The etch step (*O)2SiF2 + HF(g) + HF(g) → (*O)SiF3 + *OH + HF(g) (HF breaking the Si-O back bond, with a second HF as the proton's relay) on silanol-terminated alpha-quartz SiO2 (0001) surface, 9.7 OH nm⁻², all geminal (cell area 1.44 nm²) was studied in ωB97M-V//r2SCAN+rVV10 (remark: not checked against measurements), where its co-adsorption energy of both molecules before reaction (negative if bound) equals -1.03 eV, its reaction energy (from the separated reactants to the separated products) equals -0.01 eV, its reaction energy (from the separated reactants to the separated products, at the best site found) equals -0.37 eV and its reaction energy (from the separated reactants to the adsorbed products, before desorption) equals -0.37 eV.
Within RPBE//r2SCAN+rVV10, the etch step (*Si)SiF3 + HF(g) + NH3(g) → *SiH + NH3(g) + SiF4(g) (HF breaking the last Si-Si back bond, with NH3 as the proton's relay; once the site has reacted with 2 HF) on Si(111), with one H on each top Si atom (1.15 nm² cell) (remark: not checked against measurements) is found to have a co-adsorption energy of both molecules before reaction (negative if bound) of -0.45 eV, a reaction energy (from the separated reactants to the separated products) of -1.99 eV, a reaction energy (from the separated reactants to the adsorbed products, before desorption) of -1.68 eV and a desorption energy of both gaseous products of -0.31 eV.